Computed values

Aluminum-site lead (site 1 of 3) in Al4Au3MgSr2 in C222 (1 in 12) was studied in WC (remark: doubtful: it includes the strain energy of another functional's geometry), where its substitution energy E_sub equals 1.02 eV.
Germanium-site antimony (site 2 of 3) in Ge3Sn2 in C2/m (1 in 18) was studied in DFT-PBEsol, where its substitution energy E_sub equals 0.35 eV.